DFT results

HSE06 (partly with r²SCAN force constants) + T-matrix and Boltzmann transport run on zinc-blende GeSi, Zr_Si defect, ordered host, charge-neutral defect with zirconium relaxed off-center (remark: the same calculation in r2SCAN missed its lab check; from a small supercell, whose images affect the defect strongly; the real, disordered material conducts heat much less well) finished: defect concentration for a 10% reduction in lattice thermal conductivity at 300 K = 1.2e+18 cm^-3, defect concentration for a 50% reduction in lattice thermal conductivity at 300 K = 2.2e+19 cm^-3
r²SCAN + T-matrix and Boltzmann transport run on zinc-blende InP, Sb_In defect, q = +1, S = 1/2, no scattering by free electrons or holes (remark: this method missed its lab check on dopants that give free carriers; the defect's scattering is probably a little low; leaves out scattering by the defect's spin or reorientation) finished: defect concentration for a 10% reduction in lattice thermal conductivity at 300 K = 6.5e+17 cm^-3, defect concentration for a 50% reduction in lattice thermal conductivity at 300 K = 2.2e+19 cm^-3
HSE06 (partly with r²SCAN force constants) + T-matrix and Boltzmann transport run on 3C-SiC, Te_C defect, q = +2, no scattering by free electrons or holes (remark: the same calculation in r2SCAN missed its lab check on dopants that give free carriers; the defect's scattering is probably a little low; may not be converged in the phonon mesh) finished: defect concentration for a 10% reduction in lattice thermal conductivity at 300 K = 1.4e+18 cm^-3, defect concentration for a 50% reduction in lattice thermal conductivity at 300 K = 3.6e+19 cm^-3
HSE06 (partly with r²SCAN force constants) + T-matrix and Boltzmann transport run on MgO in Fm-3m, Au on Mg's site, charge -1, no free-carrier scattering (remark: the same calculation in r2SCAN missed its lab check on dopants that give free carriers; the defect's scattering is probably a little low; may not be converged in the phonon mesh) finished: defect concentration for a 10% reduction in lattice thermal conductivity at 300 K = 1.9e+19 cm^-3, defect concentration for a 50% reduction in lattice thermal conductivity at 300 K = 2.5e+20 cm^-3
HSE06 (partly with r²SCAN force constants) + T-matrix and Boltzmann transport run on β-Si₃N₄, H_N defect, N site at Wyckoff 2c (3-fold axis), q = +2, without phonon–carrier scattering, orientational average (remark: the same calculation in r2SCAN missed its lab check on dopants that give free carriers; the defect's scattering is probably a little low; this method makes the pure crystal's conductivity far too high; a defect's relative effect may be much too large; rough, as a distortion around the defect is nearly unstable) finished: defect concentration for a 10% reduction in lattice thermal conductivity at 300 K = 5.3e+18 cm^-3, defect concentration for a 50% reduction in lattice thermal conductivity at 300 K = 7.8e+19 cm^-3
r²SCAN + T-matrix and Boltzmann transport run on cubic C in Fd3̄m, #227, H_C defect, q = -1, spin moment 2 μB, H relaxed off-site, without phonon-carrier scattering (remark: this method missed its lab check on dopants that give free carriers; leaves out scattering by the defect's spin or reorientation) finished: defect concentration for a 10% reduction in lattice thermal conductivity at 300 K = 2.4e+18 cm^-3, defect concentration for a 50% reduction in lattice thermal conductivity at 300 K = 3.4e+19 cm^-3
PBEsol (partly with r²SCAN force constants) + T-matrix and Boltzmann transport run on c-BN, Fe_B defect, q = +1, no scattering by free electrons or holes (remark: the same calculation in r2SCAN missed its lab check on dopants that give free carriers; the defect's scattering is probably a little low; from a small supercell, whose images affect the defect strongly) finished: defect concentration for a 10% reduction in lattice thermal conductivity at 300 K = 3.3e+18 cm^-3, defect concentration for a 50% reduction in lattice thermal conductivity at 300 K = 7e+19 cm^-3
HSE06 (partly with r²SCAN force constants) + T-matrix and Boltzmann transport run on rhombohedral ZnInGaO₄ in R3m, #160, Li_In defect, modeled as ordered, net charge -2 per defect, ignoring phonon scattering by free carriers, mean over all directions (remark: the same calculation in r2SCAN missed its lab check on dopants that give free carriers; the defect's scattering is probably a little low; the real, disordered material conducts heat much less well; rough, as an atom is too loosely held to be harmonic) finished: defect concentration for a 10% reduction in lattice thermal conductivity at 300 K = 3.1e+19 cm^-3, defect concentration for a 50% reduction in lattice thermal conductivity at 300 K = 5e+20 cm^-3